Computed values

At the HSE06 ΔSCF on r2SCAN geometries level, Mg on C's site next to Sn on C's site in C (Fd-3m) (charge -2, atom: Sn with 6 C at 1.98 to 2.35 Å and 1 Mg at 2.29 Å, part of the defect) (remark: such values missed their lab check, which had only other elements; one k-point can split like atoms by about 0.3 eV) shows a core-level Sn 3d binding-energy shift (relative to Sn on C's site at charge 0) of -2.26 eV. At the DD-PBE0 on HSE06 geometries level, an Os dopant on a Ga site in β-gallium sesquioxide (No. 12) (charge +1, spin 1, on the Ga site with 6 O at a mean 2.00 Å, about Cs symmetry, nucleus: Ga with 6 O at 1.91 to 2.16 Å, 3.14 Å from the atom with the most spin, mean of 2 alike) (remark: the isotropic part lacks core polarization) shows an isotropic ⁶⁹Ga hyperfine coupling a of 40.1 MHz and an axial ⁶⁹Ga hyperfine coupling b (A∥ = a + 2b) of 1.46 MHz.